Calculated properties

compound	symmetry	case	functional	remark	result
orthorhombic AuPd2	Immm, orthorhombic	-	r2SCAN	without LO-TO splitting	ω_max(Γ) 171 cm⁻¹
rhombohedral In5Al2As5P2	R3m, rhombohedral	-	PBEsol	doubtful	κL along the c axis at 300 K 10.05 W/(m·K)
orthorhombic Ca2ZnO3	Pnma, orthorhombic	-	r2SCAN	-	computed minimum direct band gap 3.698 eV
black P	Cmce	-2.25% uniaxial strain along [100], other dimensions held	LDA	-	DOS within ~0.2 eV of EF 0.059 states/eV per atom; strain energy Es 5.640 meV per atom; uniaxial stress (tension positive) -4.709 GPa